CuAl3 (Pm-3n, no. 223); HSE06; volume per atom 15.3 A^3/atom
Al4CN2O (I-42m); CHGNet 0.3.0 (machine-learned potential); volume per atom 11.2 A^3/atom